rev-vdW-DF2 gives the band of the symmetric N-C stretch of CH3 bonded to N (one mode per cell) at the reacting site after the step O-Hf(C5H5)(NMe2)2* → O-HfH(C5H5)(NMe2)* + MeN=CH2 (earlier: HfCp(NMe2)3 binds at O-H and loses NMe2 as HNMe2) on α-cristobalite SiO2(101) surface with 4.9 single silanol groups per nm² (slab model with a cell area of 1.6 nm²) (remark: not checked against measurements; the product may have lower forms) a surface-normal component of the infrared intensity per cell of 13 km/mol.

rev-vdW-DF2 predicts that the band of the rock of CH3 bonded to N (mixed with the rock of CH3 bonded to C; the higher in wavenumber of 2 such; one mode per cell) at the reacting site after the step Si-H* + Hf(NEtMe)4 → Si-NEtMe* + HfH(NEtMe)3 on H-passivated Si(100)-2×1 surface made up of H–Si–Si–H dimers (slab model with a cell area of 1.2 nm²) (remark: not checked against measurements; the product may have lower forms) has a surface-normal component of the infrared intensity per cell of 3.9 km/mol.